Simulation summary

alpha-Al2O3 (R-3c), N on O's site next to Zr on Al's site, charge -1, spin 1/2, about C1 symmetry; DD-PBE0 on HSE06 geometries; total net spin on aluminum atoms 0.04 electrons; total net spin on nitrogen atoms 0.00 electrons; total net spin on oxygen atoms 0.27 electrons; total net spin on zirconium atoms 0.70 electrons